## adsorbate-free Ta (110) facet, surface Ta atom (bonded to H and 10 Ta, and to 2 C of the adsorbate; 0.1 Å above the adsorbate-free surface's top heavy atom; one of 2 alike) beside reacted GaEt3 (split into C2H5Ga (on Ta), C2H5 (on Ta), C2H4 (on Ta) and H (on Ta)), adsorption density 0.81 nm⁻²
PBEsol ΔSCF on r2SCAN+rVV10 geometries results
remark: its lab check passed, but had no case like this; other products may be lower
core-level Ta 4f7/2 binding energy (from the Fermi level, calibrated to one measured line): 22.00 eV
core-level Ta 4f7/2 binding-energy shift (relative to the substrate's own line): 0.43 eV